Computed values

Within rev-vdW-DF2, Te7Se5 (P1) (remark: doubtful: it includes the strain energy of another functional's geometry) is found to have an energy of mixing from Te and Se in the P3121 structure of 1.752 meV/atom.
TeSe2 (P1) was studied in PBE (remark: doubtful: it relaxed to a cell whose proportions differ from the given one's by over 8%), where its energy of mixing from Te and Se in the P3121 structure equals -10.98 meV/atom.